First-principles data

At the LDA level, Pd2NiAg2Cu7 (Pmm2) shows a formation energy of 0.01 eV per atom.
According to r2SCAN+rVV10, CCr₂NNb₂ (P4mm) (-3% [100] uniaxial strain) has a density of states within about 0.2 eV of the Fermi level of 0.376 states/eV per atom.